DFT results

A C atom (bonded to 3 H and C) of intact adsorbed EtCOOH on clean NiSi(010) (Pnma setting, b the shortest axis) (0.89 nm⁻² coverage) was studied in r2SCAN ΔSCF on r2SCAN+rVV10 geometries (remark: its lab check passed, but had no case like this; the thin slab distorts; the surface is metastable, as it has a lower form; at best metastable, as a reacted form is lower; a bond of the surface opens), where its C 1s BE (vs. EF, one-point calibration to experiment) equals 284.41 eV.